Calculated properties

Formula & Space group & System & Functional & Remark & Result \\
\hline
Ga3Al3PAs5 & P1 & - & HSE06 & - & calculated maximum bandgap in the neighbourhood of the Fermi energy 2.025 eV; calculated energy of the lowest unoccupied state relative to the highest occupied state 2.025 eV \\
orthorhombic RuSb & No. 62 & (010) face, 5.7 Å thick film & PBEsol & - & average nearest-neighbour interatomic distance 2.594 Å; film thickness t from the outermost nuclear positions 3.721 Å; closest atom–atom distance 2.578 Å \\
orthorhombic Al₄In₃N₇ & No. 44 & neutral vacant N site (next to 3 Al and 1 In), supercell of 28 atoms & r²SCAN & doubtful & total spin magnetic moment of the cell 0.375 μB; largest local magnetic moment (spin contribution) 0.014 μB \\
tetragonal AsLa₂Se & No. 123 & Se-site S, 1 out of 8 & r²SCAN & - & lattice parameter a 4.342 Å; c-axis lattice parameter 6.130 Å; average distance from the dopant site to its 6 nearest neighbors 3.012 Å; per-atom volume change ΔV/V_0 -0.585 % \\
orthorhombic S₄Sb₄Se₄Si & No. 44 & - & HSE06 & - & formation energy per atom -0.29 eV/atom \\
orthorhombic HfN₂Nb & No. 57 & - & r²SCAN+SOC & - & density of states within about 0.4 eV of the Fermi energy 0.298 states/eV per atom \\
Mg3Y2Cu & R-3m & neutral Mg-on-Cu antisite, 24-atom cell, from the pure elements & LDA+SOC & doubtful: it includes the strain energy of another functional's geometry & formation energy -0.46 eV \\
monoclinic ordered Cs₁.₅K₀.₅AgSb & No. 6 & - & MACE-MPA-0 (machine-learned potential) & - & incompressibility 15 GPa \\
monoclinic strontium orthogermanate & No. 14 & O-site H (site 3 of 4), 1 out of 16 & TASK & - & total spin magnetic moment of the cell 0.999 μB; largest local magnetic moment (spin contribution) 0.252 μB \\
orthorhombic Ge₂YZn₂ & No. 63 & (110) face, 7.8 Å thick film & PET-OMat-S (machine-learned potential) & - & surface energy 0.98 J/m^2 \\
monoclinic Cd₂HgS₆Zn₃ & No. 6 & neutral antisite Cd on the Zn sublattice (site 1 of 3), supercell of 24 atoms & PBEsol & - & calculated maximum bandgap in the neighbourhood of the Fermi energy 0.890 eV; calculated energy of the lowest unoccupied state relative to the highest occupied state 0.890 eV \\
monoclinic Ni₂Pt₂W & No. 12 & neutral vacant Ni site, relative to the pure elements, supercell of 30 atoms & LDA & doubtful: it includes the strain energy of another functional's geometry & formation energy 2.09 eV \\